Computed values

Q: What does r2SCAN meta-GGA give for Ba2GaO3 [P2_1, monoclinic]?
A: The computed minimum direct band gap is 1.89 eV.